Relaxed structures from a DFT study of a Si vacancy near the interface of nitrided SiO2 on Si0.75Ge0.25(110) strained to Si

They can include metastable forms and reference structures, such as a clean host or a free molecule. Learned potentials proposed many of the starting structures, and made any amorphous part.

A periodic cell (Ge48H8N16O136Si261, charge +2), relaxed in HSE06:
469
Lattice="10.8886 11.5491 0 -10.8886 11.5491 0 -0.7137 -0.4219 31.6983" pbc="T T T"
Si 1.362 7.78 0.516
Si 1.356 19.325 0.516
Si 2.521 5.644 0.683
Si 2.524 17.194 0.683
Si -2.925 5.509 0.93
Si -4.191 7.489 0.916
Si 6.69 7.49 0.914
Si -8.072 9.543 0.889
Si 2.819 9.551 0.89
Si -4.339 11.331 0.936
Si 6.55 11.334 0.934
Si -3.137 13.315 0.872
Si 7.756 13.317 0.871
Si -2.932 17.059 0.93
Si -2.921 9.447 1.039
Si 7.963 9.448 1.037
Si -9.644 11.347 1.002
Si 1.247 11.355 1.002
Si 1.071 3.859 1.105
Si -8.548 13.435 1.075
Si 2.342 13.442 1.074
Si 1.068 15.413 1.104
Si -4.377 15.241 1.157
Si 6.517 15.243 1.159
Ge -0.089 7.607 2.611
Ge -0.09 19.155 2.614
Si -1.577 1.779 2.718
Si 3.782 5.723 2.748
Si -1.58 13.332 2.716
Si 3.781 17.271 2.746
Si -1.566 5.696 2.834
Si -1.57 17.245 2.829
Ge -5.577 7.535 2.872
Ge 5.304 7.54 2.871
Si -6.928 9.496 2.902
Si -1.532 9.514 2.909
Si 3.96 9.507 2.906
Si -5.66 11.422 2.886
Si -0.174 11.426 2.894
Si 5.23 11.435 2.885
Si 10.713 11.418 2.895
Si -7.104 13.285 2.936
Si 3.785 13.294 2.935
Si -1.538 21.058 2.907
Si -0.298 3.754 2.954
Ge -5.796 15.289 3.01
Si -0.299 15.304 2.953
Ge 5.101 15.294 3.013
Si 2.481 5.678 4.723
Si 1.131 7.574 4.726
Si -2.942 13.356 4.681
Si 7.958 13.366 4.686
Si 2.497 17.224 4.723
Si 1.13 19.114 4.724
Si 1.148 3.753 4.803
Si -2.901 5.682 4.784
Ge -8.373 9.492 4.805
Ge 2.507 9.508 4.805
Si -4.294 11.455 4.795
Si 6.594 11.464 4.796
Si -4.261 15.302 4.83
Si 1.142 15.308 4.8
Si 6.628 15.302 4.843
Si -2.902 17.231 4.783
Si -4.281 7.552 4.865
Si 6.607 7.552 4.856
Ge -2.906 9.495 4.855
Ge 7.969 9.505 4.85
Si -9.811 11.395 4.863
Si 1.078 11.422 4.863
Ge -8.431 13.32 4.888
Ge 2.467 13.336 4.888
Ge -1.601 1.781 6.704
Si -1.573 5.702 6.727
Si 3.912 5.657 6.658
Si -0.2 7.586 6.692
Ge -1.629 13.357 6.697
Si -5.608 15.302 6.746
Si -1.557 17.246 6.704
Si 3.886 17.205 6.657
Si -0.203 19.149 6.694
Ge -0.179 3.783 6.766
Si -5.655 7.58 6.76
Si 5.231 7.592 6.753
Si -6.99 9.505 6.764
Si -1.565 9.499 6.831
Si 3.896 9.515 6.76
Si -5.607 11.403 6.758
Si -0.243 11.409 6.782
Si 5.28 11.414 6.759
Si 10.644 11.379 6.781
Ge -6.98 13.353 6.827
Ge 3.91 13.366 6.834
Ge -0.185 15.309 6.769
Si 5.285 15.315 6.76
Si -1.597 21.021 6.826
Ge 2.456 5.655 8.574
Ge 2.527 17.213 8.638
Si 1.142 19.156 8.641
Ge -2.945 5.675 8.678
Si -4.331 7.617 8.709
Si 1.14 7.643 8.679
Si 6.522 7.561 8.716
Si -8.344 9.481 8.687
Si -2.932 9.505 8.739
Si 2.544 9.507 8.683
Ge -9.747 11.408 8.719
Si -4.283 11.432 8.703
Ge 1.145 11.446 8.72
Si 6.605 11.408 8.702
Si 7.937 13.345 8.685
Si -2.972 13.366 8.705
Si -4.32 15.322 8.681
Si 1.16 15.265 8.733
Si 6.59 15.263 8.692
Ge -2.912 17.23 8.667
Si 1.158 3.675 8.776
Si 7.931 9.482 8.758
Si -8.365 13.349 8.765
Si 2.526 13.379 8.775
Si -1.597 1.779 10.615
Si -5.659 7.606 10.642
Si -0.19 7.639 10.623
Si 3.819 9.411 10.65
Si -7.052 9.492 10.647
Si -1.589 13.362 10.612
Si -0.18 15.238 10.648
Ge 5.225 15.276 10.643
Si 3.881 17.245 10.599
Si -0.161 19.182 10.617
Si -0.231 -0.127 10.673
Si -0.214 3.681 10.655
Ge -1.534 5.67 10.659
Si 5.181 7.497 10.655
Si -1.579 9.528 10.662
Ge -5.657 11.448 10.676
Si -0.229 11.439 10.672
Ge 5.23 11.383 10.676
Si 3.83 13.334 10.709
Si -7.087 13.402 10.713
Ge -5.688 15.356 10.654
Ge -1.513 17.217 10.659
Si -1.575 21.045 10.656
Si 1.169 3.676 12.54
Ge 2.524 5.67 12.526
Si 1.148 7.647 12.549
Si 7.936 13.341 12.531
Si -2.967 13.358 12.512
Ge 2.49 17.226 12.531
Ge -2.961 5.668 12.636
Si -4.347 7.607 12.584
Si 6.521 7.56 12.582
Si -8.359 9.514 12.594
Ge -2.932 9.517 12.639
Si 2.526 9.535 12.599
Ge 7.947 9.504 12.624
Si -9.73 11.408 12.573
Si 1.16 11.44 12.573
Si 1.15 15.243 12.577
Si 6.589 15.24 12.589
Si -4.311 15.292 12.605
Ge -2.925 17.224 12.649
Si 1.123 19.184 12.588
Si 6.574 11.446 12.662
Si -4.313 11.469 12.663
Si -8.369 13.316 12.67
Si 2.527 13.336 12.66
Ge -1.593 1.807 14.482
Si -0.219 3.77 14.455
Ge 3.979 5.66 14.481
Si -5.631 7.648 14.531
Si -0.201 7.582 14.525
Si 5.268 7.667 14.541
Si -6.991 9.559 14.519
Si 3.897 9.569 14.522
Ge -11.073 11.391 14.538
Ge -0.186 11.412 14.537
Ge -1.625 13.373 14.495
Si -5.653 15.201 14.503
Si 5.231 15.218 14.486
Si -0.23 15.298 14.465
Ge 3.929 17.207 14.495
Si -0.211 19.15 14.538
Si -1.553 5.675 14.561
Si -1.565 9.493 14.606
Si -5.598 11.429 14.649
Si 5.29 11.439 14.649
Si -7.026 13.304 14.627
Si 3.863 13.317 14.621
Si -1.536 17.223 14.586
Si -1.59 21.026 14.621
Si 1.118 3.724 16.339
Si 2.487 5.604 16.345
Ge 1.279 7.631 16.399
Si -4.222 7.671 16.413
Si 6.675 7.672 16.423
Si 2.576 9.614 16.449
Si -4.346 15.244 16.412
Si 6.535 15.245 16.398
Si 1.109 15.277 16.353
Si 2.496 17.148 16.373
Ge 1.278 19.174 16.41
Ge -2.981 5.649 16.499
Si -8.304 9.602 16.453
Ge -2.962 13.334 16.531
Ge 7.937 13.348 16.517
Si -8.469 13.356 16.509
Si 2.426 13.37 16.512
Ge -2.976 17.198 16.508
Si -2.802 9.513 16.622
Si 8.077 9.527 16.634
Si -9.791 11.412 16.553
Si 1.096 11.434 16.552
Si -4.3 11.345 16.668
Si 6.589 11.358 16.667
Si 3.93 5.646 18.163
Si -5.67 7.569 18.205
Si 5.213 7.578 18.201
Si 3.922 17.194 18.18
Si -0.156 3.785 18.284
Si -1.443 5.714 18.304
Si -5.685 15.262 18.301
Si -0.16 15.332 18.296
Si 5.212 15.27 18.303
Si -1.444 17.262 18.318
Si -1.538 1.881 18.427
Si -0.006 7.52 18.372
Si 3.795 9.396 18.449
Si -7.147 13.328 18.445
Si 3.744 13.34 18.449
Si -1.545 13.429 18.44
Si -0.007 19.07 18.379
Si -0.25 -0.062 18.531
Si -7.09 9.386 18.454
Si -0.249 11.492 18.532
Si -1.403 9.397 18.595
Si -5.815 11.442 18.554
Si 5.073 11.455 18.553
Si -1.408 20.944 18.602
O 0.945 3.988 19.501
O 0.945 15.537 19.511
O -4.564 15.558 19.501
O 6.333 15.562 19.505
H -2.401 1.954 19.636
O 3.195 5.856 19.616
O -8.151 8.909 19.631
O 2.733 8.917 19.623
H -2.41 13.487 19.648
O 3.198 17.405 19.638
O -4.93 7.462 19.662
O 5.951 7.467 19.658
O -10.165 11.789 19.815
O 0.726 11.794 19.815
O -1.815 5.937 19.913
O -1.819 17.488 19.925
N 0.653 7.108 19.97
O -2.262 9.051 19.957
N 0.652 18.657 19.98
O -2.267 20.606 19.965
O -5.262 11.961 20.066
O 5.625 11.96 20.069
N -7.728 12.959 20.096
N 3.162 12.966 20.1
Si 1.857 8.088 20.737
Si 1.86 19.632 20.744
Si -9.226 12.605 20.84
Si 1.664 12.608 20.843
Si -0.601 6.353 20.949
Si -6.271 12.843 21.039
Si 4.619 12.846 21.041
Si -0.603 17.904 20.958
Si 1.05 3.929 21.127
Si 1.051 15.479 21.137
Si -4.893 15.594 21.1
Si 6.002 15.596 21.103
Si 3.446 5.699 21.216
Si -4.967 7.145 21.243
Si 5.918 7.145 21.239
Si 3.45 17.246 21.234
O -5.944 14.403 21.3
O 4.952 14.404 21.302
O 0.902 2.355 21.469
N -5.694 5.558 21.512
Si -2.346 8.479 21.483
O 0.902 13.905 21.477
N -5.7 17.108 21.501
Si -2.35 20.029 21.489
O 2.514 4.441 21.631
O 1.12 9.255 21.59
O 2.515 15.989 21.648
O 1.123 20.803 21.594
O -3.461 7.336 21.713
O -3.465 18.883 21.71
N -0.216 4.898 21.804
N -0.217 16.448 21.812
O -3.557 3.569 21.903
N 2.834 7.179 21.88
O -1.052 7.592 21.9
O -3.564 15.117 21.902
N 2.835 18.727 21.894
O -1.056 19.143 21.908
O -5.742 8.309 22.064
O 5.145 8.309 22.061
O -8.883 11.676 22.099
O 2.008 11.675 22.099
O -2.595 9.786 22.37
O 8.285 9.783 22.379
O -6.206 12.218 22.516
O 4.684 12.222 22.519
O -2.643 12.474 22.53
O 8.248 12.474 22.534
Si -9.164 10.232 22.724
Si 1.722 10.232 22.722
Si -3.078 2.442 22.996
Si -7.066 8.143 22.977
Si 3.819 8.139 22.972
Si -3.083 13.99 22.994
O -7.788 9.559 23.242
O 3.096 9.553 23.239
Si -2.835 11.045 23.33
Si 8.053 11.046 23.336
Si -0.873 4.52 23.372
Si -0.877 16.068 23.376
O -1.708 3.12 23.556
O -1.715 14.669 23.556
O -1.894 5.674 23.856
O -10.197 10.424 23.912
O 0.689 10.421 23.91
O -4.339 11.063 23.938
O 6.549 11.068 23.946
Si -5.367 12.319 23.899
Si 5.523 12.325 23.902
O -4.405 13.669 23.935
O 6.487 13.674 23.938
O -1.898 17.221 23.86
O 0.482 4.481 24.269
O 0.476 16.025 24.274
O -6.633 7.591 24.437
O 4.25 7.582 24.431
O -1.813 10.868 24.556
O 9.078 10.869 24.56
O -4.13 6.843 24.741
O -4.132 18.396 24.739
Si -0.327 10.617 25.117
O -6.459 12.228 25.098
O 4.429 12.236 25.1
Si -0.325 22.168 25.119
Si -2.721 6.156 25.168
Si -2.724 17.709 25.17
Si -5.552 6.998 25.493
Si 5.334 6.999 25.49
Si 0.928 5.178 25.649
O 0.795 6.81 25.624
O 0.794 18.359 25.622
Si 0.926 16.726 25.651
O -6.093 5.554 25.911
O 4.799 5.553 25.912
O -1.836 7.286 25.902
O -1.837 18.841 25.9
O 0.06 0.395 25.969
O -0.206 9.295 26.048
O 0.056 11.942 25.968
O -0.203 20.846 26.05
O 2.392 4.628 26.065
H -2.999 5.017 26.051
O 2.39 16.176 26.065
H -3.004 16.574 26.057
Si -0.362 7.717 26.365
Si -0.362 19.267 26.364
O -5.883 10.146 26.535
O 5.003 10.15 26.532
Si -6.735 11.493 26.516
Si 4.153 11.499 26.517
O -0.231 4.735 26.691
O -0.234 16.288 26.694
Si 3.827 4.707 26.845
Si 3.825 16.256 26.844
O -5.339 7.757 26.919
O 5.544 7.762 26.915
O -8.254 11.056 26.926
O 2.634 11.062 26.926
O -6.221 14.884 27.07
O 4.667 14.884 27.07
Si -0.418 0.789 27.46
Si -0.421 12.339 27.458
O -1.905 11.694 27.612
O 8.986 11.695 27.612
O -0.433 2.367 27.721
Si -5.253 9.187 27.655
Si 5.633 9.191 27.652
O -6.171 12.403 27.713
O 4.719 12.404 27.715
O -0.438 13.917 27.718
O -3.73 9.667 27.892
O 7.157 9.669 27.888
O -0.255 7.466 27.962
O -0.258 19.015 27.96
Si -0.179 3.917 28.063
Si -0.183 15.466 28.064
O 3.563 5.346 28.315
Si -6.038 13.874 28.321
Si 4.853 13.876 28.321
O 3.559 16.894 28.314
Si -8.969 10.73 28.358
Si 1.919 10.734 28.357
O -10.254 11.685 28.509
O 0.633 11.687 28.508
O -9.374 9.188 28.624
O 1.516 9.191 28.623
Si -2.672 10.66 28.584
Si 8.216 10.661 28.582
O 1.268 4.164 28.715
O 1.264 15.71 28.718
O -1.273 4.53 29.085
O -6.071 9.219 29.085
O 4.817 9.225 29.083
O -1.28 16.079 29.083
Si 0.709 7.889 29.178
O -4.688 13.84 29.213
O 6.203 13.843 29.212
Si 0.706 19.435 29.178
Si 2.317 5.221 29.347
O -1.535 9.736 29.258
O -7.246 14.274 29.299
O 3.646 14.276 29.301
Si 2.314 16.767 29.348
O -1.538 21.284 29.257
O 1.757 6.714 29.493
O 1.752 18.26 29.492
O -7.91 11.053 29.558
O 2.977 11.057 29.557
O -3.435 11.548 29.697
O 7.452 11.549 29.694
O -2.285 2.395 30.019
O -2.287 13.943 30.023
Si -3.626 13.077 30.193
Si 7.264 13.078 30.191
Si -6.878 10.007 30.265
Si 4.012 10.014 30.264
Si -1.751 3.846 30.462
Si -1.756 15.397 30.462
N -0.086 8.04 30.719
H -8.193 12.531 30.729
H 2.696 12.536 30.729
N -0.091 19.586 30.717
Si -1.202 9.348 30.781
Si -7.462 14.654 30.849
Si -1.206 20.894 30.78
N 2.646 4.652 30.938
Si 3.431 14.658 30.851
N 2.648 16.202 30.937
O -2.8 4.811 31.225
O -5.898 10.873 31.211
O 4.992 10.881 31.208
O -2.808 16.36 31.223
O -7.756 9.076 31.272
O 3.136 9.083 31.274
O -0.51 3.524 31.42
H -5.801 7.112 31.427
H 5.076 7.113 31.427
N -8.276 13.284 31.405
N 2.616 13.289 31.406
O -0.512 15.082 31.417
O -2.583 8.93 31.482
O -0.563 10.664 31.49
O -6.023 14.891 31.52
O 4.87 14.895 31.522
O -2.588 20.478 31.48
O -0.566 22.209 31.491

A periodic cell (Ge48H8N16O136Si261, charge +1, net moment 1 μB), relaxed in HSE06:
469
Lattice="10.8886 11.5491 0 -10.8886 11.5491 0 -0.7137 -0.4219 31.6983" pbc="T T T"
Si 1.358 7.789 0.52
Si 1.351 19.331 0.522
Si 2.52 5.653 0.683
Si 2.52 17.199 0.688
Si -2.927 5.516 0.932
Si -4.193 7.496 0.921
Si 6.69 7.502 0.915
Si -8.075 9.548 0.894
Si 2.814 9.56 0.893
Si -4.344 11.337 0.941
Si 6.546 11.341 0.936
Si -3.143 13.323 0.88
Si 7.753 13.324 0.874
Si -2.934 17.068 0.934
Si -2.924 9.455 1.041
Si 7.964 9.458 1.039
Si -9.644 11.355 1.006
Si 1.24 11.363 1.009
Si 1.07 3.867 1.107
Si -8.548 13.443 1.08
Si 2.338 13.45 1.081
Si 1.063 15.419 1.11
Si -4.379 15.252 1.166
Si 6.513 15.25 1.161
Ge -0.096 7.619 2.611
Ge -0.095 19.163 2.622
Si -1.577 1.788 2.72
Si 3.784 5.736 2.741
Si -1.59 13.344 2.73
Si -1.568 5.705 2.835
Si -1.578 17.254 2.837
Si 3.776 17.279 2.752
Ge -5.58 7.542 2.877
Ge 5.302 7.556 2.871
Si -6.933 9.503 2.909
Si -1.539 9.526 2.912
Si 3.952 9.521 2.909
Si -5.665 11.43 2.892
Si -0.182 11.439 2.901
Si 5.226 11.447 2.886
Si 10.714 11.428 2.897
Si -7.102 13.299 2.939
Si 3.78 13.305 2.941
Si -1.54 21.069 2.909
Si -0.297 3.765 2.957
Ge -5.794 15.303 3.026
Si -0.304 15.315 2.959
Ge 5.098 15.303 3.017
Si 2.481 5.695 4.712
Si 1.128 7.59 4.721
Si -2.953 13.371 4.698
Si 7.959 13.376 4.688
Si 2.49 17.232 4.73
Si 1.121 19.12 4.736
Si 1.153 3.766 4.803
Si -2.901 5.692 4.788
Ge -8.377 9.498 4.813
Ge 2.497 9.529 4.81
Si -4.303 11.467 4.804
Si 6.593 11.475 4.797
Si 1.129 15.318 4.812
Si 6.627 15.312 4.846
Si -2.91 17.242 4.794
Si -4.283 7.561 4.869
Si 6.601 7.566 4.857
Ge -2.913 9.508 4.859
Ge 7.969 9.516 4.852
Si -9.803 11.411 4.86
Si 1.059 11.442 4.876
Ge -8.422 13.334 4.892
Ge 2.458 13.35 4.894
Si -4.272 15.316 4.859
Si 3.914 5.675 6.639
Ge -1.595 1.793 6.703
Si -1.569 5.714 6.729
Si -0.204 7.606 6.684
Ge -1.674 13.386 6.738
Si 3.883 17.214 6.663
Si -1.586 17.251 6.729
Si -0.218 19.151 6.704
Ge -0.173 3.794 6.768
Si -5.657 7.587 6.766
Si 5.235 7.612 6.758
Si -6.992 9.512 6.772
Si -1.571 9.515 6.833
Si 3.893 9.531 6.757
Si -5.608 11.411 6.773
Si -0.269 11.44 6.797
Si 5.281 11.427 6.76
Si 10.658 11.395 6.776
Ge -6.981 13.364 6.841
Ge 3.907 13.377 6.838
Si -5.616 15.319 6.785
Ge -0.204 15.322 6.78
Si 5.284 15.325 6.764
Si -1.582 21.047 6.819
Ge 2.404 5.663 8.499
Ge 2.521 17.218 8.643
Si 1.134 19.16 8.647
Ge -2.938 5.685 8.681
Si -4.327 7.626 8.713
Si 6.546 7.621 8.711
Si 1.136 7.666 8.667
Si -8.348 9.482 8.694
Si -2.926 9.514 8.749
Si 2.551 9.527 8.684
Si 7.952 9.512 8.739
Ge -9.744 11.415 8.723
Si -4.285 11.44 8.721
Si 6.614 11.431 8.698
Ge 1.139 11.455 8.72
Si -3.044 13.423 8.747
Si 7.945 13.36 8.684
Si 1.15 15.272 8.738
Si 6.596 15.276 8.692
Ge -2.961 17.237 8.69
Si 1.16 3.666 8.784
Si -8.354 13.343 8.787
Si 2.521 13.39 8.778
Si -4.444 15.376 8.799
Si -1.589 1.781 10.615
Si -5.657 7.608 10.645
Si -0.159 7.626 10.629
Si 5.192 7.568 10.615
Si 3.853 9.47 10.636
Si -1.608 13.362 10.618
Ge 5.23 15.294 10.644
Si 3.882 17.254 10.601
Si -0.173 19.179 10.62
Si -0.228 -0.131 10.677
Si -0.2 3.673 10.674
Ge -1.518 5.664 10.656
Si -7.053 9.486 10.653
Si -1.559 9.514 10.667
Ge -5.666 11.438 10.689
Si -0.236 11.443 10.673
Ge 5.234 11.427 10.668
Si -7.076 13.385 10.741
Si 3.836 13.362 10.706
Si -0.196 15.239 10.65
Ge -1.533 17.218 10.664
Si -1.576 21.053 10.657
Ge -5.945 15.507 10.78
Ge 2.738 5.508 12.311
Si 1.274 7.53 12.487
Si 7.944 13.341 12.533
Si -2.99 13.368 12.514
Ge 2.485 17.212 12.53
Si 1.193 3.661 12.555
Ge -2.946 5.665 12.635
Si -4.336 7.601 12.583
Si 6.52 7.585 12.551
Si -8.363 9.492 12.598
Ge -2.918 9.508 12.639
Si 2.543 9.502 12.573
Ge 7.949 9.502 12.629
Si -9.736 11.381 12.584
Si 1.167 11.412 12.565
Si 1.144 15.227 12.574
Si 6.599 15.241 12.586
Si -4.356 15.282 12.586
Ge -2.963 17.218 12.641
Si 1.116 19.167 12.588
Si -4.305 11.455 12.665
Si 6.583 11.452 12.655
Si -8.383 13.276 12.676
Si 2.526 13.321 12.653
Si -0.203 3.75 14.448
Ge 3.967 5.632 14.444
Ge -1.584 1.801 14.483
Si -0.128 7.539 14.462
Si -5.626 7.637 14.527
Si 5.264 7.64 14.512
Si -6.987 9.546 14.518
Si 3.905 9.552 14.505
Ge -11.074 11.378 14.548
Ge -0.182 11.401 14.525
Ge -1.629 13.36 14.483
Si -5.641 15.19 14.517
Si 5.235 15.21 14.48
Si -0.238 15.289 14.459
Ge 3.932 17.197 14.489
Si -0.223 19.137 14.534
Si -1.524 5.662 14.551
Si -1.518 9.449 14.58
Si -5.593 11.416 14.648
Si 5.291 11.427 14.638
Si -7.02 13.292 14.624
Si 3.867 13.307 14.612
Si -1.553 17.211 14.57
Si -1.591 21.023 14.621
Si 1.127 3.714 16.338
Si 2.508 5.586 16.325
Si 1.108 15.267 16.344
Ge 1.293 7.609 16.383
Si -4.212 7.656 16.407
Si 6.665 7.657 16.404
Si 2.584 9.598 16.433
Si -4.336 15.225 16.419
Si 6.545 15.236 16.39
Si 2.496 17.138 16.367
Ge 1.275 19.162 16.402
Ge -2.965 5.639 16.483
Si -8.303 9.589 16.45
Si 1.105 11.419 16.539
Si -8.459 13.345 16.508
Ge -2.952 13.317 16.527
Ge 7.94 13.334 16.51
Si 2.428 13.36 16.502
Ge -2.978 17.187 16.503
Si -2.776 9.488 16.597
Si 8.07 9.51 16.63
Si -9.783 11.404 16.554
Si -4.281 11.322 16.659
Si 6.588 11.347 16.66
Si 3.934 5.631 18.153
Si -5.664 7.56 18.197
Si 5.215 7.564 18.191
Si 3.926 17.186 18.172
Si -0.15 3.774 18.277
Si -1.436 5.702 18.296
Si -5.675 15.251 18.302
Si -0.158 15.323 18.289
Si 5.217 15.263 18.292
Si -1.444 17.254 18.312
Si -1.535 1.87 18.421
Si 0.003 7.506 18.355
Si -7.084 9.376 18.448
Si 3.798 9.385 18.437
Si -7.135 13.316 18.44
Si 3.749 13.331 18.438
Si -1.535 13.414 18.433
Si -0.006 19.061 18.373
Si -5.8 11.429 18.549
Si 5.075 11.443 18.544
Si -11.134 11.477 18.527
Si -0.237 11.478 18.52
Si -1.392 9.382 18.58
Si -1.409 20.935 18.594
O 0.948 3.978 19.5
O -4.557 15.546 19.507
O 0.947 15.533 19.507
O 6.335 15.555 19.5
H -2.394 1.941 19.634
O 3.197 5.844 19.609
O -8.141 8.901 19.633
O 2.735 8.913 19.619
H -2.396 13.468 19.645
O 3.204 17.398 19.634
O -4.932 7.455 19.661
O 5.956 7.457 19.65
O -10.164 11.78 19.817
O 0.734 11.78 19.808
O -1.811 5.927 19.906
O -2.255 9.041 19.945
O -1.815 17.478 19.922
N 0.658 7.1 19.962
N 0.655 18.65 19.976
O -2.264 20.6 19.964
O -5.254 11.946 20.067
O 5.625 11.949 20.064
N -7.721 12.946 20.094
N 3.165 12.964 20.094
Si 1.859 8.081 20.727
Si 1.864 19.623 20.739
Si -9.22 12.596 20.837
Si 1.668 12.601 20.833
Si -0.596 6.346 20.938
Si -6.264 12.831 21.035
Si 4.621 12.839 21.033
Si -0.599 17.896 20.952
Si 1.054 3.921 21.123
Si 1.054 15.471 21.131
Si -4.891 15.585 21.101
Si 6.004 15.589 21.096
Si 3.448 5.692 21.207
Si -4.965 7.137 21.239
Si 5.921 7.137 21.229
Si 3.453 17.238 21.229
O -5.936 14.39 21.307
O 4.958 14.395 21.302
O 0.911 2.347 21.47
N -5.691 5.55 21.511
Si -2.341 8.472 21.47
O 0.904 13.896 21.47
N -5.698 17.1 21.498
Si -2.347 20.02 21.484
O 2.517 4.436 21.63
O 1.121 9.246 21.587
O 2.518 15.981 21.644
O 1.126 20.793 21.593
O -3.458 7.332 21.708
O -3.463 18.876 21.707
N -0.212 4.892 21.801
N -0.212 16.441 21.811
O -3.553 3.564 21.898
N 2.837 7.173 21.873
O -1.049 7.583 21.892
O -3.562 15.116 21.909
N 2.838 18.718 21.892
O -1.054 19.133 21.906
O -5.738 8.299 22.067
O 5.149 8.301 22.054
O -8.88 11.669 22.1
O 2.011 11.669 22.092
O -2.589 9.78 22.359
O 8.29 9.773 22.38
O -6.201 12.207 22.515
O 4.685 12.216 22.514
O -2.64 12.47 22.525
O 8.25 12.468 22.529
Si -9.162 10.224 22.72
Si 1.727 10.226 22.714
Si -3.075 2.437 22.988
Si -7.065 8.133 22.975
Si 3.823 8.132 22.962
Si -3.079 13.985 22.993
O -7.788 9.55 23.241
O 3.101 9.548 23.231
Si -2.831 11.037 23.32
Si 8.054 11.039 23.33
Si -0.872 4.517 23.366
Si -0.874 16.063 23.373
O -1.705 3.115 23.552
O -1.709 14.662 23.557
O -1.897 5.668 23.852
O -10.196 10.415 23.91
O 0.7 10.42 23.909
O -4.333 11.054 23.934
O 6.551 11.063 23.94
Si -5.361 12.311 23.895
Si 5.525 12.321 23.895
O -4.399 13.66 23.937
O 6.491 13.668 23.932
O -1.897 17.214 23.86
O 0.479 4.482 24.27
O 0.477 16.024 24.277
O -6.635 7.585 24.439
O 4.253 7.581 24.425
O -1.806 10.863 24.546
O 9.078 10.868 24.556
O -4.13 6.844 24.742
O -4.131 18.392 24.739
Si -0.322 10.617 25.11
O -6.453 12.224 25.097
O 4.434 12.235 25.097
Si -0.324 22.166 25.115
Si -2.72 6.156 25.164
Si -2.723 17.705 25.168
Si -5.551 6.998 25.494
Si 5.334 7 25.487
Si 0.927 5.178 25.649
O 0.798 6.811 25.626
O 0.793 18.361 25.624
Si 0.925 16.728 25.652
O -6.088 5.554 25.918
O 4.797 5.556 25.912
O -1.832 7.288 25.892
O -1.838 18.839 25.897
O 0.059 0.394 25.965
O -0.203 9.297 26.045
O 0.054 11.944 25.963
O 2.391 4.627 26.063
H -2.996 5.021 26.052
O 2.391 16.181 26.066
H -3.003 16.573 26.058
O -0.207 20.847 26.05
Si -0.361 7.719 26.363
Si -0.365 19.268 26.365
O -5.882 10.149 26.54
O 5.003 10.152 26.532
Si -6.733 11.495 26.517
Si 4.155 11.501 26.514
O -0.233 4.738 26.691
O -0.233 16.291 26.697
Si 3.824 4.71 26.845
Si 3.824 16.258 26.848
O -5.338 7.76 26.92
O 5.545 7.764 26.912
O -8.253 11.057 26.925
O 2.634 11.065 26.923
O -6.222 14.888 27.073
O 4.663 14.885 27.073
Si -0.419 0.79 27.455
Si -0.423 12.34 27.453
O -1.907 11.696 27.61
O 8.984 11.696 27.608
O -0.435 2.368 27.717
Si -5.254 9.188 27.66
Si 5.632 9.192 27.653
O -6.174 12.408 27.713
O 4.718 12.407 27.713
O -0.441 13.919 27.715
O -3.73 9.67 27.898
O 7.156 9.671 27.891
O -0.262 7.473 27.96
O -0.264 19.018 27.961
Si -0.181 3.918 28.063
Si -0.183 15.467 28.066
O 3.559 5.351 28.313
Si -6.04 13.878 28.325
Si 4.85 13.877 28.325
O 3.558 16.896 28.317
Si -8.97 10.731 28.356
Si 1.919 10.737 28.353
O -10.255 11.686 28.505
O 0.632 11.69 28.503
O -9.377 9.189 28.621
O 1.513 9.194 28.618
Si -2.673 10.666 28.587
Si 8.215 10.664 28.582
O 1.267 4.164 28.712
O 1.265 15.708 28.718
O -1.275 4.531 29.084
O -6.073 9.221 29.088
O 4.813 9.226 29.082
O -1.278 16.081 29.086
Si 0.704 7.894 29.177
O -4.692 13.843 29.218
O 6.201 13.845 29.213
Si 0.701 19.438 29.179
Si 2.312 5.224 29.346
O -1.534 9.744 29.26
O -7.247 14.28 29.302
O 3.643 14.277 29.304
O -1.536 21.29 29.256
Si 2.311 16.769 29.35
O 1.75 6.717 29.486
O 1.747 18.261 29.487
O -7.912 11.054 29.556
O 2.977 11.06 29.553
O -3.436 11.555 29.698
O 7.453 11.555 29.692
O -2.287 2.399 30.02
O -2.293 13.951 30.023
Si -3.629 13.082 30.201
Si 7.262 13.082 30.196
Si -6.88 10.011 30.269
Si 4.01 10.017 30.265
Si -1.753 3.85 30.464
Si -1.757 15.402 30.467
N -0.088 8.048 30.718
H -8.202 12.539 30.727
H 2.691 12.541 30.733
N -0.093 19.591 30.718
Si -1.204 9.355 30.784
Si -1.205 20.902 30.781
N 2.642 4.659 30.935
Si -7.467 14.661 30.854
Si 3.427 14.661 30.855
N 2.644 16.206 30.939
O -2.801 4.816 31.224
O -5.901 10.88 31.212
O 4.992 10.885 31.206
O -2.807 16.368 31.226
O -7.76 9.08 31.274
O 3.13 9.09 31.273
O -0.51 3.53 31.419
H -5.802 7.118 31.43
H 5.082 7.125 31.423
N -8.284 13.291 31.403
N 2.612 13.293 31.41
O -0.514 15.081 31.42
O -2.587 8.938 31.482
O -0.567 10.672 31.493
O -6.032 14.896 31.533
O 4.868 14.899 31.522
O -2.59 20.492 31.477
O -0.562 22.217 31.488
